formula	case	functional	remark	core-level Cu 2p3/2 binding energy (from the Fermi level, calibrated to one measured line) [eV]	core-level Cu 2p3/2 binding-energy shift (relative to the substrate's own line) [eV]
pristine copper (111) substrate	surface Cu atom (bonded to 9 Cu, and to S of the adsorbate; 0.1 Å above the adsorbate-free surface's top heavy atom) beside intact adsorbed PhSH, θ = 1.14 nm⁻²	RPBE ΔSCF on r2SCAN+rVV10 geometries	its lab check passed, but had no case like this	932.78	-0.03